* RbLaSeTe [R3m]: WC effective mass of electrons 0.64 m_e
* ordered CuGaSe0.5S0.5Te [C2]: r2SCAN meta-GGA effective mass of electrons 0.09 m_e
* Ba$_2$LiAgP$_2$ [C2/m]: AM05 (remark: doubtful) effective mass of electrons 0.38 m_e
* sodium aluminum molybdate (NaAlMo$_2$O$_8$) [P$\bar{3}$m1]: LDA+U (remark: doubtful) effective mass of electrons 2.50 m_e